Computed values

calcium metavanadate in #12 by DFT-r2SCAN -> elastic constant (C11) 38.2 GPa, elastic constant (C12) 8.3 GPa, elastic constant (C13) 21.4 GPa, elastic constant (C22) 185 GPa, elastic constant (C23) 40.1 GPa, elastic constant (C33) 69.7 GPa
NaInTeS in Cc by r2SCAN+rVV10 -> formation energy -0.9 eV per atom
BaSn2 in #194, 119Sn Mössbauer parameters by DFT-r2SCAN -> mean isomer shift against CaSnO3 or SnO2 2.18 mm/s
calcium thiosilicate in #62 by r2SCAN + spin-orbit coupling -> r2SCAN gap with the coupling 3.54 eV
TmPtAl in #62 by DFT-r2SCAN (remark: metallic, and in good metals electrons carry most of the heat) -> electronic thermal conductivity by Wiedemann Franz at 300 K 27 W/(m K), bulk over shear modulus 2.99, longitudinal sound speed 4.03 km/s, transverse sound speed 1.94 km/s, mean sound speed 2.18 km/s, Debye temperature 244 K, minimum lattice thermal conductivity 0.62 W/(m K)
CaMgSn2Se4 in #10 by r2SCAN+rVV10 -> volume 25 Å³ per atom
Fe3Co2Pt4 in C2/m by DFT-r2SCAN -> bulk modulus 216 GPa
VMoNi4 in C2/m by DFT-r2SCAN -> elastic constant (C11) 397 GPa, elastic constant (C12) 199 GPa, elastic constant (C13) 143 GPa, elastic constant (C22) 334 GPa, elastic constant (C23) 215 GPa, elastic constant (C33) 365 GPa